{"compound": "CaFe2PAs", "space_group": "I4mm", "system": "(100) face, 5.8 Å slab", "method": "SevenNet-l3i5 (machine-learned potential)", "surface energy [J m⁻²]": 1.3}
{"compound": "pyrite-type PtP2", "space_group": "Pa-3", "system": "(001) surface, 11.4 Å film", "method": "GGA-PBEsol", "avg. NN distance r_NN [Å]": 2.235, "film thickness (nucleus to nucleus) [Å]": 9.646, "smallest interatomic separation [Å]": 2.176}
{"compound": "GaB3P4", "space_group": "P-43m", "method": "r²SCAN", "atomic volume [Å^3/atom]": 14}
{"compound": "Ga2Al2As3Sb", "space_group": "R3m", "system": "(11-20) face, 6.2 Å slab", "method": "GGA-PBE", "surface energy [J m⁻²]": 0.6}
{"compound": "purple gold (AuAl2)", "system": "neutral Al vacancy (VAl), gold-rich, 24 atoms/cell", "method": "GGA-PBEsol", "formation enthalpy [eV]": 1.2}
{"compound": "InI", "system": "(010) film, about 12 Å thick, with Tl for the outermost In", "method": "LDA", "theoretical VBM–CBM gap [eV]": 1.3}
{"compound": "Ge2N2O", "space_group": "Cmc2_1", "method": "WC", "theoretical direct gap E_g,dir [eV]": 2.551}
{"compound": "Cu3Al", "space_group": "Pmmm", "method": "GGA-PBEsol", "average DOS within approximately ±0.4 eV of the Fermi level [states/eV per atom]": 0.288}
{"compound": "HfZr2Ti2N5", "space_group": "C2/m", "method": "GGA-PBE", "formation energy per atom [eV/atom]": -1.7}
{"compound": "ZnCd3Te2Se2", "space_group": "Cmm2", "method": "PET-OMat-S (machine-learned potential)", "VRH shear modulus G [GPa]": 16.26, "Young's modulus (Voigt–Reuss–Hill average) [GPa]": 43.02, "max. Γ phonon freq. (computed cell) [cm-1]": 169.4, "enthalpy of mixing ΔH_mix from the P-43m end members ZnCd3Te4 and ZnCd3Se4 [meV/atom]": 13.90}
{"compound": "Janus PtSSe", "space_group": "P3m1", "system": "two-dimensional crystal, thickness of 5 layers", "method": "rev-vdW-DF2", "remark": "doubtful", "average DOS within approximately ±0.2 eV of the Fermi level [states/eV per atom]": 0.158}
{"compound": "InGaN2", "space_group": "Pmn2_1", "system": "(100) face, 10.2 Å slab", "method": "SCAN", "remark": "doubtful: it includes the strain energy of another functional's geometry", "surface energy [J m⁻²]": 1.5}
{"compound": "HfTiSe4", "space_group": "P-3m1", "system": "neutral Hf interstitial (Hf_i), 24-site supercell, all Δμ = 0 relative to the elemental phases", "method": "PET-OMAD-S (machine-learned potential)", "remark": "doubtful: it includes the strain energy of another functional's geometry", "formation enthalpy [eV]": -1.9}
{"compound": "InGaAlAs3", "space_group": "P3m1", "method": "GGA-PBE", "atomic volume [Å^3/atom]": 26}
{"compound": "LaPtIn", "space_group": "P-62m", "system": "(10-10) face, 13.4 Å slab", "method": "GGA-PBE", "avg. NN distance r_NN [Å]": 2.919, "film thickness (nucleus to nucleus) [Å]": 11.82, "smallest interatomic separation [Å]": 2.803}
{"compound": "Sb4Te5Se", "space_group": "P1", "system": "neutral Te vacancy (VTe) (site 1 of 5), 30-site supercell, all Δμ = 0 relative to the elemental phases", "method": "MACE-MPA-0+D3(BJ) (machine-learned potential)", "formation enthalpy [eV]": 1.2}